Calculated properties

[r2SCAN+rVV10] NF₃ on Ru(0001) precovered with 0.25 ML O in hcp sites, (2×2) cell, non-dissociative adsorption, θ = 0.99 nm⁻² (remark: at best metastable, as a reacted form is lower in r2SCAN+rVV10): shortest N-Ru bond length between adsorbate and surface = 2.19 Å, maximum change in F–N bond length upon adsorption = 0.005 Å